First-principles data

Ta4Ni3S16 (C2/m); r²SCAN+rVV10; PDOS(E_F) of nickel 3d orbitals per eV per atom of Ni 0.27; PDOS(E_F) of tantalum 5d orbitals per eV per atom of Ta 0.26; PDOS(E_F) of sulfur 3p orbitals per eV per atom of S 0.11
Hf₂Pd₃CuAl₂ (P3m1); r2SCAN; PDOS(E_F) of hafnium 5d orbitals per eV per atom of Hf 0.65; PDOS(E_F) of palladium 4d orbitals per eV per atom of Pd 0.14; PDOS(E_F) of copper 3d orbitals per eV per atom of Cu 0.10; PDOS(E_F) of aluminum 3p orbitals per eV per atom of Al 0.34
Pt₃Bi₂S₂ (C2/m); r2SCAN; PDOS(E_F) of platinum 5d orbitals per eV per atom of Pt 0.14; PDOS(E_F) of bismuth 6s orbitals per eV per atom of Bi 0.018; PDOS(E_F) of bismuth 6p orbitals per eV per atom of Bi 0.43; PDOS(E_F) of sulfur 3p orbitals per eV per atom of S 0.097
Sc₃NiPd₂ (P4/mmm); r2SCAN; PDOS(E_F) of scandium 3d orbitals per eV per atom of Sc 0.60; PDOS(E_F) of nickel 3d orbitals per eV per atom of Ni 0.44; PDOS(E_F) of palladium 4d orbitals per eV per atom of Pd 0.17
La₂AgAl₄Ge₃ (P4̄m2); r2SCAN; PDOS(E_F) of lanthanum 5d orbitals per eV per atom of La 0.63; PDOS(E_F) of lanthanum 4f orbitals per eV per atom of La 0.15; PDOS(E_F) of silver 4d orbitals per eV per atom of Ag 0.056; PDOS(E_F) of aluminum 3p orbitals per eV per atom of Al 0.22; PDOS(E_F) of germanium 4s orbitals per eV per atom of Ge 0.084; PDOS(E_F) of germanium 4p orbitals per eV per atom of Ge 0.15
Sr₄Pd₅As₅ (Cmcm); r2SCAN; PDOS(E_F) of strontium 4d orbitals per eV per atom of Sr 0.23; PDOS(E_F) of palladium 4d orbitals per eV per atom of Pd 0.27; PDOS(E_F) of arsenic 4s orbitals per eV per atom of As 0.015; PDOS(E_F) of arsenic 4p orbitals per eV per atom of As 0.45
Sc₇BiP₅ (Cmcm); r2SCAN; PDOS(E_F) of scandium 3d orbitals per eV per atom of Sc 0.45; PDOS(E_F) of bismuth 6s orbitals per eV per atom of Bi 0.003; PDOS(E_F) of bismuth 6p orbitals per eV per atom of Bi 0.085; PDOS(E_F) of phosphorus 3p orbitals per eV per atom of P 0.045
ScHfSnC (P3̄m1); r2SCAN; PDOS(E_F) of scandium 3d orbitals per eV per atom of Sc 0.86; PDOS(E_F) of hafnium 5d orbitals per eV per atom of Hf 0.44; PDOS(E_F) of tin 5s orbitals per eV per atom of Sn 0.023; PDOS(E_F) of tin 5p orbitals per eV per atom of Sn 0.23; PDOS(E_F) of carbon 2p orbitals per eV per atom of C 0.036
CuAu₂Br₆ (P2₁/c); r²SCAN+rVV10; PDOS(E_F) of copper 3d orbitals per eV per atom of Cu 0.065; PDOS(E_F) of gold 5d orbitals per eV per atom of Au 0.071; PDOS(E_F) of bromine 4p orbitals per eV per atom of Br 0.056
RbNa₆Hg₄ (P6̄m2); r2SCAN; PDOS(E_F) of mercury 5d orbitals per eV per atom of Hg 0.005
Zr₅Si₃N (P6₃/mcm); r2SCAN; PDOS(E_F) of zirconium 4d orbitals per eV per atom of Zr 0.54; PDOS(E_F) of silicon 3p orbitals per eV per atom of Si 0.087; PDOS(E_F) of nitrogen 2p orbitals per eV per atom of N 0.066
Ti₅Re₂₄ (I4̄3m); r2SCAN; PDOS(E_F) of titanium 3d orbitals per eV per atom of Ti 0.92; PDOS(E_F) of rhenium 5d orbitals per eV per atom of Re 0.78